DFT results

compound	space group	functional	n-type doping limit below the conduction-band bottom [eV]
Hg26 O28	C2	the study of doping limits (r2SCAN+rVV10, against HSE06's band edges)	0.99
Dy3 In1 Se6	Pnnm	the study of doping limits (r2SCAN, against HSE06's band edges)	0.12